At the r²SCAN+rVV10 level, orthorhombic NbNa<sub>5</sub>S<sub>4</sub>Cl<sub>2</sub> (Amm2) shows a VB1–VB2 splitting of 0.22 eV. According to r2SCAN, monoclinic NaSO<sub>2</sub> (P2/c) has a VB1–VB2 splitting of 0.08 eV. According to r²SCAN+rVV10, orthorhombic InBiSr<sub>2</sub>S<sub>5</sub> (Cmc2<sub>1</sub>) has a VB1–VB2 splitting of 0.31 eV. According to r²SCAN+rVV10, C7H8AgN5O3 (No. 2) has a VB1–VB2 splitting of 0.11 eV. According to r2SCAN, Ge2PoO6 (P-31m) has a VB1–VB2 splitting of 1.07 eV. At the r2SCAN level, orthorhombic CuYBaS<sub>3</sub> (Cmcm) shows a VB1–VB2 splitting of 0.04 eV. At the r²SCAN+rVV10 level, SiTeI (C2/m) shows a VB1–VB2 splitting of 0.39 eV. At the r2SCAN level, monoclinic Li<sub>3</sub>InAs<sub>2</sub>O<sub>8</sub> (C2/m) shows a VB1–VB2 splitting of 0.42 eV. At the r²SCAN+rVV10 level, tetragonal ordered Cd<sub>0.5</sub>Zn<sub>0.5</sub>Te (P-4m2) shows a VB1–VB2 splitting of 0.00 eV. At the r²SCAN+rVV10 level, triclinic C<sub>25</sub>H<sub>28</sub>O<sub>4</sub> (P1) shows a VB1–VB2 splitting of 0.07 eV. According to r2SCAN, monoclinic W<sub>2</sub>HoLiO<sub>8</sub> (P2/c) has a VB1–VB2 splitting of 0.00 eV. At the r²SCAN+rVV10 level, monoclinic Bi<sub>3</sub>Mg<sub>2</sub>Ba<sub>2</sub> (C2/m) shows a VB1–VB2 splitting of 0.24 eV. According to r2SCAN, Sr7H12Br2 (P-6) has a VB1–VB2 splitting of 0.00 eV. At the r2SCAN level, cubic NdK<sub>2</sub>IO<sub>6</sub> (Fm-3m) shows a VB1–VB2 splitting of 0.00 eV. At the r2SCAN level, CeRuH6 (R-3m) shows a VB1–VB2 splitting of 0.30 eV. According to r2SCAN, Mg4SiS6 (Cc) has a VB1–VB2 splitting of 0.00 eV. At the r2SCAN level, rhombohedral Rb<sub>2</sub>CaC<sub>2</sub>O<sub>6</sub> (R-3m) shows a VB1–VB2 splitting of 0.11 eV. At the r2SCAN level, monoclinic Au<sub>2</sub>Na<sub>2</sub>P<sub>2</sub>S<sub>6</sub> (C2) shows a VB1–VB2 splitting of 0.22 eV. According to r2SCAN, monoclinic Ag<sub>3</sub>Ca<sub>2</sub>AsO<sub>6</sub> (C2/m) has a VB1–VB2 splitting of 0.23 eV. According to r2SCAN, orthorhombic Ho<sub>2</sub>CaS<sub>4</sub> (Pnma) has a VB1–VB2 splitting of 0.10 eV. According to r2SCAN, orthorhombic BaBr<sub>2</sub>O<sub>6</sub> (Fdd2) has a VB1–VB2 splitting of 0.00 eV. At the r2SCAN level, cubic GeF<sub>3</sub> (Fm-3m) shows a VB1–VB2 splitting of 1.98 eV. According to r²SCAN+rVV10, orthorhombic GaKGeSe<sub>3</sub> (Cmcm) has a VB1–VB2 splitting of 0.76 eV. According to r²SCAN+rVV10, rhombohedral AcIBrF (R3m) has a VB1–VB2 splitting of 0.00 eV. At the r²SCAN+rVV10 level, HgAsBr (P21/m) shows a VB1–VB2 splitting of 0.94 eV. According to r²SCAN+rVV10, triclinic C<sub>14</sub>H<sub>15</sub>Br<sub>2</sub>NO (P-1) has a VB1–VB2 splitting of 0.06 eV. At the r2SCAN level, Na3B6O10Br (Pnma) shows a VB1–VB2 splitting of 0.00 eV. According to r²SCAN+rVV10, CsKSiOS2 (P-1) has a VB1–VB2 splitting of 0.10 eV. At the r2SCAN level, CdGaSbO5 (C2/c) shows a VB1–VB2 splitting of 0.04 eV. According to r²SCAN+rVV10, rhombohedral PaCsAs<sub>2</sub> (R-3m) has a VB1–VB2 splitting of 0.18 eV. According to r2SCAN, rhombohedral Mg<sub>3</sub>PoO<sub>6</sub> (R-3) has a VB1–VB2 splitting of 0.07 eV. At the r²SCAN+rVV10 level, orthorhombic C<sub>9</sub>H<sub>8</sub>N<sub>2</sub>O<sub>7</sub> (Fdd2) shows a VB1–VB2 splitting of 0.00 eV.